First-principles data

According to DFT-r2SCAN, L12 SnPd3 (111) (film thickness 9.2 Å) has a mean distance to the nearest neighbour of 2.794 Å, a distance between the film's outermost nuclei of 6.928 Å and a shortest distance between two atoms of 2.774 Å.

At the DFT-PBE level, ScYN2 (110) in P4/mmm (film thickness 7.1 Å) shows a mean distance to the nearest neighbour of 2.273 Å, a distance between the film's outermost nuclei of 4.780 Å and a shortest distance between two atoms of 2.183 Å.

At the DFT-PBEsol level, Sn2CGe (11-20) in R3m (film thickness 7.8 Å) shows a mean distance to the nearest neighbour of 2.276 Å, a distance between the film's outermost nuclei of 7.342 Å and a shortest distance between two atoms of 2.116 Å.

According to PBE+D3(BJ), a 2D form of NbOSe in P63mc (1L nanosheet) has a mean distance to the nearest neighbour of 2.261 Å, a height between the outermost atoms of 2.818 Å and a lattice constant a of 3.194 Å.

At the DFT-PBEsol level, Zn2EuPAs (11-20) in P3m1 (film thickness 6.1 Å) shows a mean distance to the nearest neighbour of 2.502 Å, a distance between the film's outermost nuclei of 4.487 Å and a shortest distance between two atoms of 2.358 Å.

At the PBE+D3(BJ) level, a sheet of Nb2WMoS8 in Cm (2 layers) shows a mean distance to the nearest neighbour of 2.418 Å, a height between the outermost atoms of 9.056 Å and a mean spacing of the layers of 5.901 Å.

At the DFT-PBE level, the (010) surface of PtGe2 in Pnnm (6.3 Å film) shows a mean distance to the nearest neighbour of 2.500 Å, a distance between the film's outermost nuclei of 4.665 Å and a shortest distance between two atoms of 2.493 Å.

According to DFT-PBEsol, Ge5SSe2Te2 (010) in Cm (film thickness 4.0 Å) has a mean distance to the nearest neighbour of 2.586 Å, a distance between the film's outermost nuclei of 3.032 Å and a shortest distance between two atoms of 2.419 Å.

At the DFT-PBE level, Pt2Zr2GeSi (11-20) in R3m (film thickness 4.4 Å) shows a mean distance to the nearest neighbour of 2.544 Å, a distance between the film's outermost nuclei of 2.327 Å and a shortest distance between two atoms of 2.499 Å.

At the DFT-PBEsol level, RhRu (11-20) in R-3m (film thickness 8.0 Å) shows a mean distance to the nearest neighbour of 2.544 Å, a distance between the film's outermost nuclei of 6.501 Å and a shortest distance between two atoms of 2.508 Å.

At the DFT-PBEsol level, a sheet of W2ReMoO8 shows a mean distance to the nearest neighbour of 2.028 Å, a height between the outermost atoms of 2.437 Å, a lattice constant a of 5.674 Å, a lattice constant b of 9.767 Å, a mean distance from Mo to its 6 nearest neighbours of 2.046 Å and a mean distance from Re to its 6 nearest neighbours of 2.035 Å.

At the DFT-PBEsol level, SnGeO4 (010) in Cmmm (film thickness 6.6 Å) shows a mean distance to the nearest neighbour of 1.928 Å, a distance between the film's outermost nuclei of 6.054 Å and a shortest distance between two atoms of 1.845 Å.

At the DFT (LDA) level, the (110) facet of sinoite (Si2N2O) (film thickness 14.0 Å) shows a mean distance to the nearest neighbour of 1.652 Å, a distance between the film's outermost nuclei of 12.45 Å and a shortest distance between two atoms of 1.600 Å.

According to DFT-PBEsol, a 2D form of ZrHfS6 has a mean distance to the nearest neighbour of 2.331 Å, a height between the outermost atoms of 5.849 Å, a lattice constant a of 6.199 Å, a lattice constant b of 6.201 Å, a mean distance from Zr to its 8 nearest neighbours of 2.619 Å and a mean distance from Hf to its 8 nearest neighbours of 2.599 Å.

According to DFT-PBEsol, the (11-20) surface of In2AsSb in R3m (6.7 Å film) has a mean distance to the nearest neighbour of 2.702 Å, a distance between the film's outermost nuclei of 5.226 Å and a shortest distance between two atoms of 2.615 Å.

At the DFT-PBEsol level, Al5Cu3Ag2 (010) in C2/m (film thickness 8.3 Å) shows a mean distance to the nearest neighbour of 2.508 Å, a distance between the film's outermost nuclei of 6.462 Å and a shortest distance between two atoms of 2.432 Å.

According to DFT-r2SCAN, Al2ScLaO6 (100) in Imm2 (film thickness 8.0 Å) has a mean distance to the nearest neighbour of 1.944 Å, a distance between the film's outermost nuclei of 7.341 Å and a shortest distance between two atoms of 1.783 Å.

According to DFT-PBEsol, GaFeMo (100) in I4mm (film thickness 5.7 Å) (remark: doubtful) has a mean distance to the nearest neighbour of 2.427 Å, a distance between the film's outermost nuclei of 4.481 Å and a shortest distance between two atoms of 2.350 Å.

At the PBE+D3(BJ) level, a sheet of SnSSe in P3m1 (3 layers) shows a mean distance to the nearest neighbour of 2.638 Å, a height between the outermost atoms of 14.83 Å and a mean spacing of the layers of 5.851 Å.

At the DFT-PBE level, IrTe2 (001) in Pa-3 (film thickness 13.1 Å) shows a mean distance to the nearest neighbour of 2.644 Å, a distance between the film's outermost nuclei of 11.59 Å and a shortest distance between two atoms of 2.590 Å.

According to DFT-PBE, rock-salt LiCl (001) (film thickness 10.3 Å) (remark: doubtful) has a mean distance to the nearest neighbour of 2.501 Å.

At the DFT-r2SCAN level, AlGa2InP4 (010) in Cm (film thickness 7.8 Å) shows a mean distance to the nearest neighbour of 2.348 Å, a distance between the film's outermost nuclei of 6.519 Å and a shortest distance between two atoms of 2.290 Å.

According to DFT-PBEsol, Al4GaAs5 (100) in Imm2 (film thickness 6.0 Å) has a mean distance to the nearest neighbour of 2.450 Å, a distance between the film's outermost nuclei of 4.518 Å and a shortest distance between two atoms of 2.434 Å.

According to DFT-PBE, the (010) surface of TaW in Cmmm (4.6 Å film) has a mean distance to the nearest neighbour of 2.682 Å, a distance between the film's outermost nuclei of 2.301 Å and a shortest distance between two atoms of 2.564 Å.

At the DFT-PBEsol level, a 2D form of Zr3TeS5 shows a mean distance to the nearest neighbour of 2.580 Å, a height between the outermost atoms of 3.325 Å, a lattice constant a of 6.362 Å, a mean distance from Te to its 3 nearest neighbours of 2.900 Å and a mean distance from S to its 3 nearest neighbours of 2.544 Å.

At the DFT-PBE level, Ag2Na3F5 (010) in Immm (film thickness 9.7 Å) shows a mean distance to the nearest neighbour of 2.384 Å, a distance between the film's outermost nuclei of 7.490 Å and a shortest distance between two atoms of 2.326 Å.

According to DFT-PBE, the (001) surface of Ti3CN2 in Immm (9.1 Å film) has a mean distance to the nearest neighbour of 2.069 Å, a distance between the film's outermost nuclei of 7.465 Å and a shortest distance between two atoms of 2.022 Å.

According to DFT-PBE, Ti3Zr2N5 (100) in C2/m (film thickness 18.0 Å) has a mean distance to the nearest neighbour of 2.095 Å, a distance between the film's outermost nuclei of 16.77 Å and a shortest distance between two atoms of 1.910 Å.

At the DFT-PBE level, the (100) surface of GeSe2 in Fdd2 (12.8 Å film) shows a mean distance to the nearest neighbour of 2.374 Å, a distance between the film's outermost nuclei of 11.61 Å and a shortest distance between two atoms of 2.284 Å.

At the DFT-PBEsol level, the (11-20) surface of ZrWC2 in P-6m2 (9.1 Å film) shows a mean distance to the nearest neighbour of 2.126 Å, a distance between the film's outermost nuclei of 7.923 Å and a shortest distance between two atoms of 1.985 Å.

According to DFT-r2SCAN, the (11-20) surface of MoRu in P-6m2 (8.2 Å film) has a mean distance to the nearest neighbour of 2.568 Å, a distance between the film's outermost nuclei of 6.605 Å and a shortest distance between two atoms of 2.523 Å.

According to DFT-PBEsol, the (010) surface of Ga2GeSiO7 in Cm (12.4 Å film) has a mean distance to the nearest neighbour of 1.730 Å, a distance between the film's outermost nuclei of 11.48 Å and a shortest distance between two atoms of 1.604 Å.